DFT results

Within r2SCAN, HfCu6Al6 (Immm) is found to have a magnetic moment per atom of 0.0 μB per atom.